Computed values

r²SCAN+rVV10 predicts that Ba2LaIn2Sb4 in C2/m has a barium electric field gradient (Vzz) of 1.46 ×10²¹ V/m², a barium electric field gradient (EFG) asymmetry parameter of 0.63, a magnitude of the Ba quadrupole coupling constant of 8.35 MHz, a highest zero-field quadrupole resonance frequency of the Ba nuclei of 4.44 MHz, a lanthanum electric field gradient (Vzz) of 6.95 ×10²¹ V/m² and a lanthanum electric field gradient (EFG) asymmetry parameter of 0.26.
r²SCAN+rVV10 predicts that Rb2BiScTe4 in P2/m has a bismuth electric field gradient (Vzz) of 5.22 ×10²¹ V/m², a bismuth electric field gradient (EFG) asymmetry parameter of 0.53, a magnitude of the Bi quadrupole coupling constant of 53.3 MHz, a highest zero-field quadrupole resonance frequency of the Bi nuclei of 8.67 MHz, a scandium electric field gradient (Vzz) of -0.50 ×10²¹ V/m² and a scandium electric field gradient (EFG) asymmetry parameter of 0.93.
r2SCAN predicts that Ba2Ag4Au3In in P-4m2 has a barium electric field gradient (Vzz) of 3.17 ×10²¹ V/m², a barium electric field gradient (EFG) asymmetry parameter of 0.84, a magnitude of the Ba quadrupole coupling constant of 18.1 MHz, a highest zero-field quadrupole resonance frequency of the Ba nuclei of 10.0 MHz, an indium electric field gradient (Vzz) of -11.7 ×10²¹ V/m² and an indium electric field gradient (EFG) asymmetry parameter of 0.00.
r2SCAN predicts that Ba2PtInO6 in Fm-3m has a barium electric field gradient (Vzz) of 0.00 ×10²¹ V/m², a platinum electric field gradient (Vzz) of 0.00 ×10²¹ V/m², an indium electric field gradient (Vzz) of 0.00 ×10²¹ V/m², an oxygen electric field gradient (Vzz) of 14.3 ×10²¹ V/m², an oxygen electric field gradient (EFG) asymmetry parameter of 0.00 and a magnitude of the O quadrupole coupling constant of 8.84 MHz.
r2SCAN gives CdHf(BO3)2 in R-3 a boron electric field gradient (Vzz) of 2.74 ×10²¹ V/m², a boron electric field gradient (EFG) asymmetry parameter of 0.00, a magnitude of the B quadrupole coupling constant of 2.69 MHz, a highest zero-field quadrupole resonance frequency of the B nuclei of 1.35 MHz, an oxygen electric field gradient (Vzz) of -5.98 ×10²¹ V/m² and an oxygen electric field gradient (EFG) asymmetry parameter of 0.76.
r²SCAN+U gives CaFeAs2O7 in P2_1/c a calcium electric field gradient (Vzz) of 3.37 ×10²¹ V/m², a calcium electric field gradient (EFG) asymmetry parameter of 0.51, a magnitude of the Ca quadrupole coupling constant of 3.33 MHz, a highest zero-field quadrupole resonance frequency of the Ca nuclei of 0.694 MHz, an iron electric field gradient (Vzz) of 15.6 ×10²¹ V/m² and an iron electric field gradient (EFG) asymmetry parameter of 0.53.
r2SCAN predicts that SrMg2Ga in P4/nmm has a strontium electric field gradient (Vzz) of 3.68 ×10²¹ V/m², a strontium electric field gradient (EFG) asymmetry parameter of 0.00, a magnitude of the Sr quadrupole coupling constant of 27.2 MHz, a highest zero-field quadrupole resonance frequency of the Sr nuclei of 4.53 MHz, a gallium electric field gradient (Vzz) of -0.72 ×10²¹ V/m² and a gallium electric field gradient (EFG) asymmetry parameter of 0.00.
r2SCAN predicts that HfPt2Zn2 in Fddd has a hafnium electric field gradient (Vzz) of 33.3 ×10²¹ V/m², a hafnium electric field gradient (EFG) asymmetry parameter of 0.24, a magnitude of the Hf quadrupole coupling constant of 2712 MHz, a highest zero-field quadrupole resonance frequency of the Hf nuclei of 578 MHz, a zinc electric field gradient (Vzz) of -6.53 ×10²¹ V/m² and a zinc electric field gradient (EFG) asymmetry parameter of 0.14.
r²SCAN+rVV10 predicts that Ag2HgGeTeSe3 in Cm has a tellurium electric field gradient (Vzz) of -46.1 ×10²¹ V/m² and a tellurium electric field gradient (EFG) asymmetry parameter of 0.79.
r2SCAN predicts that Sr5Co2N4 in P4/ncc has a cobalt electric field gradient (Vzz) of -3.63 ×10²¹ V/m², a cobalt electric field gradient (EFG) asymmetry parameter of 0.89, a magnitude of the Co quadrupole coupling constant of 36.8 MHz, a highest zero-field quadrupole resonance frequency of the Co nuclei of 7.22 MHz, a nitrogen electric field gradient (Vzz) of 2.07 ×10²¹ V/m² and a nitrogen electric field gradient (EFG) asymmetry parameter of 0.55.
r2SCAN gives Ta5RuPt4 in P4/mmm a ruthenium electric field gradient (Vzz) of 5.80 ×10²¹ V/m², a ruthenium electric field gradient (EFG) asymmetry parameter of 0.00, a magnitude of the Ru quadrupole coupling constant of 64.5 MHz and a highest zero-field quadrupole resonance frequency of the Ru nuclei of 19.4 MHz.
r²SCAN+rVV10 predicts that AgPtSe4 in Imma has a silver electric field gradient (Vzz) of -19.5 ×10²¹ V/m² and a silver electric field gradient (EFG) asymmetry parameter of 0.36.